{"formula": "Y2Mo2O7", "sg": "Fd-3m", "xc": "SCAN", "DOS within ~0.4 eV of E_F [states/eV per atom]": 0.211, "spin polarization P close to the Fermi level [%]": 99.94, "maximum atom-resolved spin moment [Bohr magnetons]": 1.754}
{"formula": "CoNb3S6", "sg": "P6322, hexagonal", "xc": "TPSS", "DOS within ~0.4 eV of E_F [states/eV per atom]": 0.458}
{"formula": "TaMo3S7Te", "sg": "Cm, monoclinic", "case": "ε_biax = -0.5% in the (100) plane", "xc": "PBE+D3(BJ)", "DOS within ~0.4 eV of E_F [states/eV per atom]": 0.264, "total energy per atom referenced to zero strain [meV atom⁻¹]": 0.816, "average in-plane stress (σ_xx + σ_yy)/2 (tensile > 0) [GPa]": -1.230}
{"formula": "cubic SrVO3", "sg": "Pm-3m, cubic", "xc": "optB88-vdW", "DOS within ~0.4 eV of E_F [states/eV per atom]": 0.319}
{"formula": "Ir3Ag2Cu", "sg": "P3m1, trigonal", "xc": "r2SCAN", "DOS within ~0.4 eV of E_F [states/eV per atom]": 0.840}
{"formula": "ordered NiIn1.5Al0.5", "sg": "Cmmm, orthorhombic", "xc": "AM05", "DOS within ~0.4 eV of E_F [states/eV per atom]": 0.462}
{"formula": "WMo3SeTe7", "sg": "Pm", "case": "+1% uniaxial strain along [100], other dimensions held", "xc": "PBEsol", "DOS within ~0.4 eV of E_F [states/eV per atom]": 0.362}
{"formula": "ordered NbW0.5Mo0.5S4", "sg": "P3m1, trigonal", "xc": "rSCAN", "remark": "doubtful", "DOS within ~0.4 eV of E_F [states/eV per atom]": 0.337}
{"formula": "V3CrO8", "sg": "Cmmm, orthorhombic", "case": "ε_biax = +1.5% in the (001) plane", "xc": "PBEsol", "DOS within ~0.4 eV of E_F [states/eV per atom]": 0.467, "spin polarization P close to the Fermi level [%]": 57.76, "maximum atom-resolved spin moment [Bohr magnetons]": 1.996, "total energy per atom referenced to zero strain [meV atom⁻¹]": 5.354, "average in-plane stress (σ_xx + σ_yy)/2 (tensile > 0) [GPa]": 5.864}
{"formula": "SiMo4Ge7", "sg": "Pm", "case": "+3% biaxial strain in the (001) plane", "xc": "PBEsol", "DOS within ~0.4 eV of E_F [states/eV per atom]": 0.165, "total energy per atom referenced to zero strain [meV atom⁻¹]": 28.66, "average in-plane stress (σ_xx + σ_yy)/2 (tensile > 0) [GPa]": 9.598}
{"formula": "RuCo2NiSi8", "sg": "Pmmm, orthorhombic", "case": "under +2.4% shear between [010] and [100]", "xc": "r2SCAN", "DOS within ~0.4 eV of E_F [states/eV per atom]": 0.310}
{"formula": "TaW6N7", "sg": "R-3, rhombohedral", "xc": "optB88-vdW", "remark": "doubtful: the average over energy may be far from the value at the Fermi level itself, and can even change the other way", "DOS within ~0.4 eV of E_F [states/eV per atom]": 0.399}
{"formula": "Cu2CoSiS4", "sg": "I-42m", "case": "at 5 GPa", "xc": "LDA", "DOS within ~0.4 eV of E_F [states/eV per atom]": 0.463, "maximum atom-resolved spin moment [Bohr magnetons]": 1.737}
{"formula": "Ba10InAl10Bi", "sg": "Pmm2", "case": "+2.4% biaxial strain in the (001) plane, other dimensions held", "xc": "r2SCAN+SOC", "DOS within ~0.4 eV of E_F [states/eV per atom]": 0.459}
{"formula": "Co3NiSi8", "sg": "Cmmm, orthorhombic", "case": "ε_[100] = +2%, uniaxial", "xc": "LDA (VWN)", "DOS within ~0.4 eV of E_F [states/eV per atom]": 0.287}
{"formula": "ordered LaRu3Si0.5Ge1.5", "sg": "P-6m2, hexagonal", "case": "ε_biax = -3.6% in the (0001) plane", "xc": "PBEsol", "DOS within ~0.4 eV of E_F [states/eV per atom]": 0.925, "average in-plane stress (σ_xx + σ_yy)/2 (tensile > 0) [GPa]": -10.48}
{"formula": "W3AlC2", "sg": "P63/mmc, hexagonal", "case": "under +2.25% shear between [11-20] and [0001]", "xc": "LDA", "DOS within ~0.4 eV of E_F [states/eV per atom]": 0.648}
{"formula": "HfW2TiO8", "sg": "Cmm2", "case": "+1.5% biaxial strain in the (001) plane, other dimensions held", "xc": "r2SCAN", "DOS within ~0.4 eV of E_F [states/eV per atom]": 0.385}
{"formula": "AgY2Zn8In", "sg": "Pmmm", "xc": "PBE", "DOS within ~0.4 eV of E_F [states/eV per atom]": 0.448}
{"formula": "CoNi3Si8", "sg": "C2/m, monoclinic", "case": "ε_[010] = +1%, uniaxial", "xc": "PBE", "DOS within ~0.4 eV of E_F [states/eV per atom]": 0.222, "total energy per atom referenced to zero strain [meV atom⁻¹]": 0.750, "longitudinal stress in uniaxial tension (+) or compression (−) [GPa]": 1.821}
{"formula": "W4Se5Te3", "sg": "P3m1", "case": "on the lattice of Pt4Se5Te3", "xc": "rev-vdW-DF2", "DOS within ~0.4 eV of E_F [states/eV per atom]": 1.042}
{"formula": "Hf6C5", "sg": "C2/m, monoclinic", "case": "ε_biax = +1.6% in the (001) plane", "xc": "LDA", "DOS within ~0.4 eV of E_F [states/eV per atom]": 0.236, "total energy per atom referenced to zero strain [meV atom⁻¹]": 10.07, "average in-plane stress (σ_xx + σ_yy)/2 (tensile > 0) [GPa]": 7.384}
{"formula": "Pu2C3-type Y2C3", "case": "ε_[111] = -0.5%, uniaxial", "xc": "PBEsol", "DOS within ~0.4 eV of E_F [states/eV per atom]": 0.353, "total energy per atom referenced to zero strain [meV atom⁻¹]": -0.015, "longitudinal stress in uniaxial tension (+) or compression (−) [GPa]": -0.400}
{"formula": "NbNi9Al2", "sg": "P4/mmm, tetragonal", "case": "ε_[100] = +0.75%, uniaxial", "xc": "optB88-vdW", "remark": "doubtful", "DOS within ~0.4 eV of E_F [states/eV per atom]": 0.531}
{"formula": "C14 HfFe2", "sg": "P63/mmc", "case": "at 5 GPa", "xc": "LDA (VWN)", "DOS within ~0.4 eV of E_F [states/eV per atom]": 1.117, "spin polarization P close to the Fermi level [%]": -8.92, "maximum atom-resolved spin moment [Bohr magnetons]": 1.480}
{"formula": "HfVSe4", "sg": "Pc, monoclinic", "xc": "LDA", "DOS within ~0.4 eV of E_F [states/eV per atom]": 0.480, "spin polarization P close to the Fermi level [%]": 60.91, "maximum atom-resolved spin moment [Bohr magnetons]": 1.137}
{"formula": "RuNbN2", "sg": "P2/m", "case": "on the lattice of TaNbN2", "xc": "LDA", "DOS within ~0.4 eV of E_F [states/eV per atom]": 0.586}
{"formula": "pyrite-type OsTe2", "xc": "BLYP", "remark": "doubtful", "DOS within ~0.4 eV of E_F [states/eV per atom]": 0.129}
{"formula": "NiAgIn", "sg": "P3m1, trigonal", "xc": "revPBE", "DOS within ~0.4 eV of E_F [states/eV per atom]": 0.566}
{"formula": "VW2N3", "sg": "R32, rhombohedral", "case": "ε_biax = +1.2% in the (0001) plane", "xc": "LDA", "DOS within ~0.4 eV of E_F [states/eV per atom]": 0.500, "total energy per atom referenced to zero strain [meV atom⁻¹]": 6.396, "average in-plane stress (σ_xx + σ_yy)/2 (tensile > 0) [GPa]": 9.138}
{"formula": "ordered Ta0.5Nb0.5N", "sg": "P3m1, trigonal", "xc": "r2SCAN", "DOS within ~0.4 eV of E_F [states/eV per atom]": 0.166}
{"formula": "AlTaSe4", "sg": "P-6m2, hexagonal", "xc": "PBE", "remark": "doubtful", "DOS within ~0.4 eV of E_F [states/eV per atom]": 0.685}